a free-standing HfO2 slab (parent phase: antipolar orthorhombic Pbca, orientation: (011), cation layers: 8) (reference cell for hkl: 10.0 × 5.2 × 5.0 Å, adsorbate loading per face: 6 H2O per 72 Å²) was studied in r²SCAN+rVV10 (remark: not checked against measurements), where its average Bader charge on the cations of cation plane 1, counting inwards from the surface (mean of the two sides) equals 2.66 e, its average Bader charge on the cations of cation plane 2, counting inwards from the surface (mean of the two sides) equals 2.66 e, its average Bader charge on the cations of cation plane 3, counting inwards from the surface (mean of the two sides) equals 2.66 e and its average Bader charge on the cations of cation plane 4, counting inwards from the surface (mean of the two sides) equals 2.66 e.

Within r²SCAN+rVV10//rev-vdW-DF2, the dissociation of adsorbed MoO2Cl2 into adsorbed MoOCl2 and O on Al-precovered Mo(321) (5.4 Al atoms per nm²) (slab cell with a surface area of 1.11 nm²) (remark: the same calculation in rev-vdW-DF2 missed its lab check on clean surfaces' barriers) is found to have an E_TS relative to the gas-phase reactant of -5.15 eV and a transition-state destabilization relative to the clean surface, both energies referenced to the gas (positive = less stable) of 1.42 eV.

Within r²SCAN, the recoil ejection of TiO4 from the surface of initially clean TiN(100) with 8.4 O atoms added per nm² (collective kick of the TiO4 unit (shared ligands in) along the surface normal, outward, 1 Ti–N and 4 O–Ti bonds to the surface, Ti at −0.25 Å relative to the highest atom, 0.71 nm² cell, 0 K) is found to have an average QTAIM charge of the Ti atoms directly bonded to it before the impulse of 2.05 e.

the gas-phase reaction WBr2F3 + HF → WBrF4 + HBr was studied in PW6B95-D3(BJ)//ωB97X-D3(BJ) (remark: the same calculation in ωB97M-V missed its lab check on transition metals' reaction enthalpies; strong spin-orbit coupling is left out), where its enthalpy of reaction at 298 K equals -3.0 kJ/mol.

The point defect N_O in monoclinic zirconium oxide (3-fold Zr-coordinated O site, mean distance 2.09 Å, total magnetic moment 1 μB for q = +2 and 0 μB for q = +1, metastable configuration for q = +1) was studied in HSE06 (remark: it has rearranged away from the named sites; one charge is never the lowest (negative U)), where its trap level E_t − E_v (2+/1+) equals 2.19 eV and its trap depth E_c − E_t (2+/1+) equals 3.10 eV.

Within r²SCAN+rVV10//rev-vdW-DF2, the dissociation of adsorbed SiH3Cl into adsorbed SiH3 and Cl on Br-covered, Si-terminated tetragonal MoSi2(112) (6.5 Br nm⁻²) (slab cell with a surface area of 1.24 nm²) (remark: the same calculation in rev-vdW-DF2 missed its lab check on clean surfaces' barriers; the surface itself rearranges; the layer rearranges into a higher form than its reference, and a lower one may exist; the layer has a lower arrangement that the search missed; the barrier may be too high, as the path starts above the reactants' lowest state) is found to have an E_a,rev (from separately adsorbed products) of 2.13 eV.

The Y_Al–Cl_O complex in alpha-aluminium oxide (charge 0, spin 1/2, about C1 symmetry, nucleus: O with 3 Al at 1.80 to 1.91 Å and 1 Y at 2.16 Å, 2.16 Å from the atom with the most spin) was studied in r²SCAN on HSE06 geometries (remark: this charge is never the stable one; in a test radical the isotropic part was over 25% off the all-electron value), where its Fermi contact hyperfine coupling a_iso of ¹⁷O equals -2.96 MHz and its ¹⁷O dipolar hyperfine coupling T (A∥ = a_iso + 2T) equals -3.80 MHz.

Ir(hfac)(CO)2 adsorbed on Ir(211) precovered with 4.4 Al per nm² (1.82 nm² cell, hfac: hexafluoroacetylacetonate) was studied in RPBE//rev-vdW-DF2 (remark: the same calculation in rev-vdW-DF2 missed its lab check on clean surfaces; it may split as it lands), where its adsorption energy ΔE_ads (exothermic negative) equals -3.14 eV.